We ran r2SCAN on ZrOTe in P213 and found that its atomic volume is 19 Å³ per atom.
When Ge1 Si5 in Imm2, No. 44 is calculated with LDA (remark: doubtful: it includes the strain energy of another functional's geometry), the formation energy is 0.0 eV per atom.
We ran PBE on an Al5 As2 P3(11-20) slab in R3m, No. 160 (film thickness 3.9 Å) and found that its calculated VBM–CBM gap is 2.1 eV.
When a Cs1 Ta1 Te3(10-10) slab in P6_3/mmc, No. 194 (film thickness 6.9 Å) is calculated with r2SCAN, the density of states N(E) averaged over approximately EF ± 0.2 eV is 0.323 states/eV per atom.
We ran PBE on an Al2 Cu1(10-10) slab in P-3m1, No. 164 (film thickness 7.5 Å) and found that its workfunction is 4.1 eV.
When the F_O defect in lead(II) metasilicate in Pm-3m, No. 221 (sublattice concentration 1/24) is calculated with PBE, the ΔE_sub is 0.6 eV.
When AuGaTe2 in Cm is calculated with PET-MAD-S 1.6 (machine-learned potential), the atomic volume is 31 Å³ per atom.
When the (100) surface of YNi2B2C in I4/mmm (5.3 Å film) is calculated with PBE, the density of states N(E) averaged over approximately EF ± 0.2 eV is 0.513 states/eV per atom.